Computed values

Formula & Symmetry & Case & Functional & Remark & Result \\
\hline
Ge & No. 227 & (111)[1-10] shear loading, all other σij = 0 & r2SCAN meta-GGA & this method missed its lab check & ideal shear strength τ_max (first peak of true stress vs. strain) 7.19 GPa; ratio of ideal shear strength to shear modulus 0.155 \\
InP & F-43m & in shear on (110) along [1-10], other stresses relaxed & DFT (PBEsol) & the same calculation in r2SCAN missed its lab check; another distortion may set in much earlier & ideal shear strength τ_max (first peak of true stress vs. strain) 4.62 GPa \\
TaN & No. 187 & WC-type, (0001)[1-100] shear under a constant hydrostatic pressure of 4 GPa, other stress components relaxed, stress and strain relative to the hydrostatic state & DFT (PBEsol) & not checked against measurements & ideal shear strength τ_max (first peak of true stress vs. strain) 30.0 GPa; critical engineering shear strain at the stress peak 15.5 % \\
CeO2 & No. 225 & fluorite phase, (001)[110] shear deformation with the remaining strain components free to relax & r2SCAN meta-GGA & this method missed its lab check; in r2SCAN an instability sets in before the peak & ideal shear strength τ_max (first peak of true stress vs. strain) 10.8 GPa; ratio of ideal shear strength to shear modulus 0.197 \\
Si3N4 & No. 176 & β-Si3N4 prototype, sheared along [-12-10] on (0001), all other stresses zero & DFT (PBEsol) & the same calculation in r2SCAN missed its lab check; the crystal gives way abruptly & ideal shear strength τ_max (first peak of true stress vs. strain) 23.7 GPa \\
GaAs & F-43m & under a constant hydrostatic pressure of 4 GPa, in shear on (111) along [11-2], other stresses relaxed, stress and strain counted from the hydrostatic state & RPBE & not checked against measurements & ideal shear strength τ_max (first peak of true stress vs. strain) 4.90 GPa; critical engineering shear strain at the stress peak 28 % \\
Nb & No. 229 & (112)[-1-11] shear loading, all other σij = 0 & r2SCAN meta-GGA & this method missed its lab check; the structure may change to another form before the highest stress & ideal shear strength τ_max (first peak of true stress vs. strain) 6.12 GPa; ratio of ideal shear strength to shear modulus 0.253 \\
AlN & No. 186 & wurtzite, (10-11)[-12-10] shear, all other stress components relaxed & DFT (PBEsol) & the same calculation in r2SCAN missed its lab check & ideal shear strength τ_max (first peak of true stress vs. strain) 19.6 GPa \\
Si & No. 227 & ordered alloy formed by replacing 1 out of every 32 Si atoms with Sn, neutral Si31Sn supercell, space group I-43m, (111)[11-2] shear, all other stress components relaxed & DFT (PBEsol) & not checked against measurements; earlier instabilities weren't tested & ideal shear strength τ_max (first peak of true stress vs. strain) 6.30 GPa; critical engineering shear strain at the stress peak 28 %; Δτ_ideal/τ_ideal(pure host) -5.9 % \\
Ga2O3 & No. 12 & β-Ga2O3 structure, b < c < a, β = 104°, (001)[010] shear, other stress components relaxed & r2SCAN meta-GGA & this method missed its lab check & ideal shear strength τ_max (first peak of true stress vs. strain) 3.84 GPa; ratio of ideal shear strength to shear modulus 0.075 \\
SiO2 & No. 152 & α-quartz phase, sheared on the (0001) plane in the [-12-10] direction, remaining stresses relaxed to zero & RPBE & the same calculation in r2SCAN missed its lab check; the structure may change to another form before the highest stress; the functionals may not fail in the same way; the indices depend on the axes' setting, which may be turned 180° about c from the usual one; in r2SCAN an instability sets in before the peak & ideal shear strength τ_max (first peak of true stress vs. strain) 15.2 GPa \\
RuAl & Pm-3m & in shear on (112) along [11-1], other stresses relaxed & DFT (PBEsol) & the same calculation in r2SCAN missed its lab check; in r2SCAN an instability sets in before the peak & ideal shear strength τ_max (first peak of true stress vs. strain) 20.7 GPa \\
Au & Fm-3m & in shear on (001) along [110], other stresses relaxed & DFT (PBEsol) & the same calculation in r2SCAN missed its lab check; in r2SCAN an instability sets in before the peak & ideal shear strength τ_max (first peak of true stress vs. strain) 2.64 GPa \\
SrTiO3 & Pm-3m & cubic perovskite structure, in shear on (001) along [100], other stresses relaxed & r2SCAN meta-GGA & this method missed its lab check; in r2SCAN the structure is unstable, or nearly so, even before it's strained; earlier instabilities weren't tested & ideal shear strength τ_max (first peak of true stress vs. strain) 32.1 GPa \\
NiAl & No. 221 & (110)[1-11] shear loading, all other σij = 0 & r2SCAN meta-GGA & this method missed its lab check & ideal shear strength τ_max (first peak of true stress vs. strain) 9.47 GPa; ratio of ideal shear strength to shear modulus 0.173 \\
Ta & No. 229 & [-1-11] shear on (112) at fixed hydrostatic p = 4 GPa, other σij relaxed, σ and ε taken with respect to the unsheared state at p & DFT (PBEsol) & not checked against measurements; in r2SCAN an instability sets in before the peak & ideal shear strength τ_max (first peak of true stress vs. strain) 7.44 GPa; critical engineering shear strain at the stress peak 19.8 % \\